Simulation summary

a free-standing (001) film of 6 cation layers cut from antipolar orthorhombic (Pbca) ZrO2, indexed on a 10.1 × 5.3 × 5.1 Å cell, bare, doped with 1 Ti for Zr per 53 Å² cell, dopants in the outermost cation layer by one-shot HSE06 on r²SCAN+rVV10 orbitals and geometries (remark: not checked against measurements) → dopant solution energy (rutile TiO<sub>2</sub> consumed, monoclinic ZrO<sub>2</sub> formed) -0.440 eV per Ti
isolated slab with 6 metal-atom layers built from bulk antipolar Pbca HfO<sub>2</sub> in the (001) orientation, indexed to 10.0 Å × 5.2 Å × 5.0 Å, uncovered surfaces, 1 Ti for Hf per 52 Å² of cell area, dopants mid-slab by LDA on r²SCAN+rVV10 geometries (remark: not checked against measurements) → dopant solution energy (rutile TiO<sub>2</sub> consumed, monoclinic HfO<sub>2</sub> formed) 0.350 eV per Ti, vacuum-level step change abs(ΔE<sub>vac</sub>(doped) − ΔE<sub>vac</sub>(undoped)) 0.19 eV